{"compound": "rhombohedral MnPt3Sb8", "space_group": "R-3", "system": "(0001) slab, d_slab = 11.1 Å", "method": "r²SCAN", "remark": "not the ground state", "WF [eV]": 4.62}
{"compound": "MgPt2Al", "space_group": "P4/mmm", "system": "(110) surface, 4.1 Å film", "method": "HSE06", "WF [eV]": 4.40}
{"compound": "orthorhombic YWN2", "space_group": "Pnma", "system": "(001) slab, d_slab = 15.6 Å", "method": "vdW-DF", "remark": "doubtful", "WF [eV]": 4.11}
{"compound": "orthorhombic TaNbNi", "space_group": "Fddd", "system": "(010) slab, d_slab = 8.4 Å", "method": "PBEsol", "WF [eV]": 4.34}
{"compound": "Ti6CN2O3", "space_group": "C2/m", "system": "(100) surface, 6.4 Å film", "method": "HSE06", "WF [eV]": 2.14}
{"compound": "ScZrS", "space_group": "P4/nmm", "system": "(100) surface, 5.4 Å film", "method": "HSE06", "WF [eV]": 3.27}
{"compound": "Au6AgIn2", "space_group": "P42/mnm", "system": "(100) surface, 8.9 Å film", "method": "vdW-DF-cx", "WF [eV]": 4.38}
{"compound": "CaLa2Pd2", "space_group": "P4/mbm", "system": "(101) surface, 12.7 Å film", "method": "HSE06", "WF [eV]": 2.78}
{"compound": "Ti3WIr2", "system": "film, in (110) orientation,, approximately 9 Å thick, {110} in cubic notation, with rhodium replacing the outermost iridium", "method": "OFR2", "WF [eV]": 4.41}
{"compound": "cubic TiNb", "space_group": "Pm-3m", "system": "(110) slab, d_slab = 18.2 Å", "method": "HSE06", "WF [eV]": 4.63}
{"compound": "tetragonal NiAgAl2", "space_group": "P4/mmm", "system": "(110) slab, d_slab = 12.3 Å", "method": "HSE06", "WF [eV]": 4.58}
{"compound": "trigonal Co2AuCuSn4", "space_group": "P-3m1", "system": "(10-10) slab, d_slab = 10.5 Å", "method": "r²SCAN", "WF [eV]": 4.40}
{"compound": "tetragonal Zr4CrZn3", "space_group": "P4/mmm", "system": "(110) slab, d_slab = 9.3 Å", "method": "PBEsol", "WF [eV]": 4.11}
{"compound": "BaPb3", "system": "film, in (0001) orientation,, approximately 14 Å thick, with Sb on the outermost Pb sites", "method": "LDA", "WF [eV]": 3.65}
{"compound": "tetragonal TaNb4Mo5", "space_group": "P4/mmm", "system": "(110) slab, d_slab = 9.0 Å", "method": "PBEsol", "WF [eV]": 4.55}
{"compound": "Pt2PdIn4", "system": "film, in (10-11) orientation,, ~7 Å thick, indexed on the ordered crystal's axes", "method": "WC", "WF [eV]": 4.27}
{"compound": "WCr2", "system": "film, in (10-10) orientation,, approximately 8 Å thick, with Mo on the outermost Cr sites", "method": "SOGGA", "WF [eV]": 4.43}
{"compound": "tetragonal SrNi2Sb2", "space_group": "P4/nmm", "system": "(100) slab, d_slab = 8.9 Å", "method": "HSE06", "WF [eV]": 3.95}
{"compound": "NbNi2", "system": "film, in (001) orientation,, ~11 Å thick, indexed on the ordered crystal's axes", "method": "HSE06", "WF [eV]": 4.61}
{"compound": "Y4ScSb5", "system": "film, in (100) orientation,, approximately 14 Å thick, {310} in cubic notation, with lutetium replacing the outermost yttrium", "method": "HSE06", "WF [eV]": 4.29}
{"compound": "tetragonal HfMoN", "space_group": "P4/nmm", "system": "(110) slab, d_slab = 9.0 Å", "method": "PBEsol", "WF [eV]": 3.77}
{"compound": "monoclinic Ni3AgSn2Sb", "space_group": "Cm", "system": "(010) slab, d_slab = 4.1 Å", "method": "LDA", "WF [eV]": 4.65}
{"compound": "Y3Cu2Zn4", "space_group": "C2/m", "system": "(001) surface, 15.1 Å film", "method": "HSE12s", "WF [eV]": 3.09}
{"compound": "Ti4IrCu", "system": "film, in (110) orientation,, approximately 8 Å thick, with Au on the outermost Cu sites", "method": "PBEsol", "WF [eV]": 4.24}
{"compound": "Ag2In", "system": "(001) film, about 12 Å thick ({0001} on the underlying hexagonal axes), with Sn for the outermost In", "method": "r²SCAN", "remark": "doubtful", "WF [eV]": 4.32}
{"compound": "tetragonal VPd3Cu2", "space_group": "P4/mmm", "system": "(101) slab, d_slab = 13.2 Å", "method": "r²SCAN", "WF [eV]": 4.50}
{"compound": "TiNbVIr", "system": "(110) film, about 13 Å thick, with Pt for the outermost Ir", "method": "optB88-vdW", "WF [eV]": 4.68}
{"compound": "orthorhombic Y2IrNi", "space_group": "Amm2", "system": "(010) slab, d_slab = 3.9 Å", "method": "r²SCAN+rVV10", "WF [eV]": 2.94}
{"compound": "tetragonal Y4RuPt3", "space_group": "P4/mmm", "system": "(110) slab, d_slab = 7.3 Å", "method": "r²SCAN+SOC", "WF [eV]": 3.52}
{"compound": "trigonal Pd2CuIn", "space_group": "P3m1", "system": "(11-20) slab, d_slab = 7.3 Å", "method": "r²SCAN", "WF [eV]": 4.40}
{"compound": "monoclinic Co3Ag2Al", "space_group": "C2/m", "system": "(100) slab, d_slab = 8.1 Å", "method": "SOGGA", "WF [eV]": 4.29}
{"compound": "monoclinic RuCu5", "space_group": "C2/m", "system": "(100) slab, d_slab = 3.8 Å", "method": "r²SCAN", "WF [eV]": 4.82}